Simulation summary

DFT-PBEsol predicts that Ni(Fe) (12-fold site) in Fe5Al8 (I-43m, #217) (1 out of 10) has a near-Fermi-level density of states (DOS, window half-width ≈ 0.4 eV) of 0.531 states/eV per atom, a DOS spin polarization near E_F of -49.39 %, a total magnetization of the cell of 12.85 Bohr magnetons and a largest atomic spin magnetic moment of 1.822 Bohr magnetons.
HISS gives S(Se) (4-fold site) in triiron tetraselenide (R-3, #148) (1 out of 16) a total magnetization of the cell of 32 Bohr magnetons and a largest atomic spin magnetic moment of 3.068 Bohr magnetons.
DFT-r2SCAN gives the (10-11) facet of MgAgCl3 (R-3, #148) (10.7-Å-thick slab) a conduction band minimum below the vacuum level of 3.60 eV.
r²SCAN+SOC predicts that the (10-10) facet of Mg3RhPt2 (P-3m1, #164) (11.4-Å-thick slab) (remark: doubtful: it includes the strain energy of another functional's geometry) has a surface energy of 1.90 J m-2.
DFT-PBEsol predicts that NaCaCoH6 (F-43m, #216) has a theoretical direct gap E_g,dir of 1.841 eV.
DFT-HSE06 predicts that BaSr7Pb2Te10 (Amm2, #38) has a mixing enthalpy with respect to I4/mmm Sr4PbTe5 and I4/mmm Ba4PbTe5 of 5.444 meV atom⁻¹.
BLYP predicts that Nb(Ti)⁰ (site 2 of 4) in Ti3NbC2N2 (Pm, #6) (supercell size: 32 atoms) has a near-Fermi-level density of states (DOS, window half-width ≈ 0.4 eV) of 0.368 states/eV per atom.
PET-OMAD-S (machine-learned potential) predicts that a neutral Au-on-Cu antisite (13-fold site) in Au4Cu3 (I4/mmm) (35-atom cell, Cu-rich) has a formation enthalpy of 0.13 eV.